{"compound": "Ni2La2Sb", "space_group": "P4/mbm", "method": "r2SCAN", "real part of the dielectric function at 633 nm": 0.33, "imaginary part of the dielectric function at 633 nm": 20}
{"compound": "MgPd4Ag", "space_group": "C2/m", "method": "r2SCAN", "real part of the dielectric function at 633 nm": -4.4, "imaginary part of the dielectric function at 633 nm": 16}
{"compound": "GaCu", "space_group": "C2/m", "method": "r2SCAN", "real part of the dielectric function at 633 nm": -14, "imaginary part of the dielectric function at 633 nm": 28}
{"compound": "Sc6GeSb2Te3", "space_group": "C2/m", "method": "r2SCAN", "real part of the dielectric function at 633 nm": 7.7, "imaginary part of the dielectric function at 633 nm": 12}
{"compound": "Ga5Ni2Y", "space_group": "Immm", "method": "r2SCAN", "real part of the dielectric function at 633 nm": 1.7, "imaginary part of the dielectric function at 633 nm": 26}
{"compound": "Au4Sr2Ge3As", "space_group": "P-4m2", "method": "r2SCAN", "real part of the dielectric function at 633 nm": -4.6, "imaginary part of the dielectric function at 633 nm": 12}
{"compound": "AuHfSc", "space_group": "C2/m", "method": "r2SCAN", "real part of the dielectric function at 633 nm": -1.5, "imaginary part of the dielectric function at 633 nm": 18}
{"compound": "CoTaAs", "space_group": "P-62m", "method": "r2SCAN", "real part of the dielectric function at 633 nm": 6.6, "imaginary part of the dielectric function at 633 nm": 21}
{"compound": "BiHgSr2P", "space_group": "P21/m", "method": "r²SCAN+rVV10", "real part of the dielectric function at 633 nm": 14, "imaginary part of the dielectric function at 633 nm": 13}
{"compound": "CuScSi2", "space_group": "Cmcm", "method": "r2SCAN", "real part of the dielectric function at 633 nm": 2.6, "imaginary part of the dielectric function at 633 nm": 21}
{"compound": "ZnCuLa", "space_group": "Pmma", "method": "r2SCAN", "real part of the dielectric function at 633 nm": -12, "imaginary part of the dielectric function at 633 nm": 11}
{"compound": "AcCuO3", "space_group": "Pm-3m", "method": "r2SCAN", "real part of the dielectric function at 633 nm": -3.4, "imaginary part of the dielectric function at 633 nm": 7.3}
{"compound": "SrBa4B3N6", "space_group": "Im-3m", "method": "r2SCAN", "real part of the dielectric function at 633 nm": 3.1, "imaginary part of the dielectric function at 633 nm": 1.5}
{"compound": "Ir5Y2P2", "space_group": "P4/mmm", "method": "r2SCAN", "real part of the dielectric function at 633 nm": 5.3, "imaginary part of the dielectric function at 633 nm": 27}
{"compound": "Mg3Ir4Sn", "space_group": "Pmmm", "method": "r2SCAN", "real part of the dielectric function at 633 nm": -0.84, "imaginary part of the dielectric function at 633 nm": 17}
{"compound": "SnInLi2", "space_group": "Pmmn", "method": "r2SCAN", "real part of the dielectric function at 633 nm": -12, "imaginary part of the dielectric function at 633 nm": 20}